crystal; symmetry; case; method; remark; result
tetragonal Sn2Pd4La(001) surface; P42/mnm; 8.5 Å slab; hybrid DFT (HSE06); -; density of states within about 0.2 eV of the Fermi energy 0.529 states/eV per atom
BeCN2; I-4m2; (100) surface, 14.8 Å film; WC; doubtful: it includes the strain energy of another functional's geometry; specific surface energy 0.5 J m⁻²
fluorite-type PtSn2; Fm-3m; -; LAK; -; computed electronic band gap 0.0 eV
Pt8PdAl2; C2/m; (001) surface, 17.8 Å film; hybrid DFT (HSE06); -; vacuum work function 5.0 eV
orthorhombic Cd2Sn4Te3S3; Amm2; -; DFT (r2SCAN); doubtful: the cell and its end members may not have kept one structure; enthalpy of mixing ΔH_mix from the I4/mmm end members Sn2CdS3 and Sn2CdTe3 65.37 meV atom⁻¹
tetragonal SnInZn2Ba; P4/nmm; -; DFT (r2SCAN); -; mean atomic volume 25 Å³ per atom
PtNi14Cu; Amm2; neutral Ni vacancy (site 5 of 7), 48-atom cell; DFT (r2SCAN); -; "mean outward relaxation of the nearest neighbours around the defect -0.026 angstrom; max. displacement of host atoms 0.049 angstrom"
orthorhombic Ni3Pt3TiHf; Fmmm; -; DFT-PBEsol; -; computed electronic band gap 0.0 eV
Ti5Ge3; Fmmm; neutral Ge-on-Ti antisite (14-fold site), 32-atom cell; DFT (r2SCAN); -; "mean outward relaxation of the nearest neighbours around the defect 0.026 angstrom; max. displacement of host atoms 0.196 angstrom"
rhombohedral Au3Pt(11-20) surface; R-3m; 4.3 Å slab; DFT (r2SCAN); -; vacuum work function 5.0 eV
trigonal TiSn2Te6; P-31m; -; r2SCAN+rVV10; doubtful: it includes the strain energy of another functional's geometry; heat of formation -0.3 eV per atom
Cd5HgS2Se4; P3; Sb substituting for S (next to 3 Cd and 1 Hg), 25% Sb; hybrid DFT (HSE06); -; "computed largest energy gap near the Fermi level 0.881 eV; computed energy of the lowest unoccupied state relative to the highest occupied state 0.000 eV"
monoclinic Sn4GeS4Se6; Cm; sheet, 1-layer slab; r2SCAN+D3(BJ)-ATM; -; electron effective mass 0.37 mₑ
Ti4InSbN2; P-6m2; (11-20) surface, 6.3 Å film; r2SCAN+D3(BJ)-ATM; -; vacuum work function 3.7 eV
HfVW2O10; Cm; -; hybrid DFT (HSE06); -; maximum spin magnetic moment on a single atom 0.956 μ_B
hexagonal Al2PtIrMg4; P-6m2; Ca-for-Mg substitution (Ca_{Mg}) (next to 3 Al, 3 Ir, 4 Mg and 1 Pt), on 1 of 16 sublattice sites; DFT (r2SCAN); -; density of states within about 0.4 eV of the Fermi energy 0.419 states/eV per atom
tetragonal NbTiGe(101) surface; P4/nmm; 9.7 Å slab; hybrid DFT (HSE06); -; vacuum work function 3.1 eV
tetragonal InRu2Hf; P4/mmm; -; DFT (r2SCAN); -; "unit-cell edge length a 4.492 angstrom; c-axis lattice parameter 3.267 angstrom"
cubic NiLuLiGe; F-43m; Mg-for-Li substitution (Mg_{Li}), on 1 of 8 sublattice sites; DFT (LDA); doubtful; "net spin magnetic moment per cell 0.000 μ_B; maximum spin magnetic moment on a single atom 0.000 μ_B"
In2GaPSb2; P3m1; (11-20) surface, 4.4 Å film; DFT (r2SCAN); -; valence band maximum below the vacuum level 5.2 eV
monoclinic In2SrO4; P21/m; -; GW (G0W0@HSE06); -; median optical transition energy 10.51 eV
hexagonal Sn2CoMg6; P-62m; Al-for-Mg substitution (Al_{Mg}) (13-fold site), on 1 of 18 sublattice sites; DFT (r2SCAN); doubtful; substitution energy E_sub 0.2 eV
tetragonal Al2PdPtLa; P4/nmm; -; PET-MAD-S 1.6 (machine-learned potential); -; bulk elastic modulus 98 GPa
rhombohedral GaAg2AuLa4(10-10) surface; R-3m; 7.6 Å slab; SG4; -; density of states within about 0.2 eV of the Fermi energy 1.130 states/eV per atom
trigonal Zn3Cd2MgSe6; P3m1; neutral Se monovacancy (V_{Se}) (site 2 of 6), 36-atom supercell; DFT (r2SCAN); -; "mean outward relaxation of the nearest neighbours around the defect -0.346 angstrom; max. displacement of host atoms 0.598 angstrom"
rhombohedral PtTe; R-3m; Cl-for-Te substitution (Cl_{Te}), on 1 of 14 sublattice sites; SG4; -; density of states within about 0.4 eV of the Fermi energy 0.441 states/eV per atom
Ag3Cu2; R-3m; Fe substituting for Cu (next to 3 Ag and 9 Cu), 1 in 16; DFT (r2SCAN); -; "density of states within about 0.4 eV of the Fermi energy 0.308 states/eV per atom; spin polarization P close to the Fermi level -10.32 %; net spin magnetic moment per cell 2.881 μ_B; maximum spin magnetic moment on a single atom 3.086 μ_B"
tetragonal Ga4ZnCu3Ca2; P-4m2; Al-for-Ga substitution (Al_{Ga}) (site 3 of 3), on 1 of 16 sublattice sites; BEEF-vdW; doubtful: it includes the strain energy of another functional's geometry; substitution energy E_sub 0.2 eV
half-Heusler BiNiZr(110) surface; -; 8.8 Å slab; DFT (r2SCAN); -; "mean nearest-neighbour distance 2.615 angstrom; height difference between the highest and lowest nuclei in the film 7.142 angstrom; shortest interatomic distance d_min 2.526 angstrom"
orthorhombic CN; Pnnm; Ni-for-N substitution (Ni_{N}), on 1 of 24 sublattice sites; SevenNet-l3i5 (machine-learned potential); -; substitution energy E_sub 4.2 eV
monoclinic Sn4S4TeSe3; Pm; -; DFT (LDA); -; density of states within about 0.4 eV of the Fermi energy 0.120 states/eV per atom
tetragonal AuAgRb2H6(100) surface; I4/mmm; 8.7 Å slab; MS-PBEl; -; E_vac − E_CBM 1.8 eV